* Fe5Si in P-3m1, (11-20) surface, 5.9 Å film: PBEsol work function 5.0 eV
* TiVNi2Si2Ge2 in Fmmm, no. 69: N12 (remark: doubtful: it includes the strain energy of another functional's geometry) energy of mixing from TiVNi2Si4 and TiVNi2Ge4 in the I4/mmm structure 5.486 meV/atom
* Mg3La2Co2(100) surface in C2/m, no. 12, 5.0 Å film: MACE-MPA-0 (machine-learned potential) surface energy 0.6 J/m²
* WS2O in Cmme, no. 67: revTPSS (remark: doubtful: it includes the strain energy of another functional's geometry) energy of formation -0.7 eV per atom
* SrAuP(100) surface in I41md, no. 109, 4.3 Å film: r2SCAN mean distance to the nearest neighbour 2.591 Å, distance between the film's outermost nuclei 3.608 Å, shortest distance between two atoms 2.387 Å
* Ca2Ni3GaSi4 in C222, no. 21, Pd-on-Ni substitution (Pd(Ni)) (4-fold site), 1 in 9: r2SCAN substitution energy -0.7 eV
* Pd5Au(010) surface in C2/m, no. 12, 4.1 Å film: optB88-vdW (remark: doubtful) density of states within about 0.2 eV of the Fermi level 2.333 states/eV per atom
* FeCo3Ga2(101) surface in P4/mmm, no. 123, 5.4 Å film: vdW-DF-cx net moment 0.9 μB per atom
* Fe7Al4Ge6 in Im-3m, no. 229, Co-on-Fe substitution (Co(Fe)) (6-fold site), 1 in 14: r2SCAN (remark: doubtful) lattice constant a 7.681 Å, mean distance from the doped site to its 6 nearest neighbours 2.324 Å, change in volume per atom -0.532 %
* Ba6PtNi in P-31c, no. 163: r2SCAN density of states within about 0.4 eV of the Fermi level 0.834 states/eV per atom
* HfMn4In in F-43m, no. 216, Zr-on-Hf substitution (Zr(Hf)), 1 in 4: PBEsol density of states within about 0.4 eV of the Fermi level 1.278 states/eV per atom, spin polarisation near the Fermi level 21.44 %, net spin moment of the cell 6.808 μB, largest spin moment on one atom 0.704 μB
* Rh12CoNi3 in P4/mmm, no. 123: PBEsol bulk modulus 267 GPa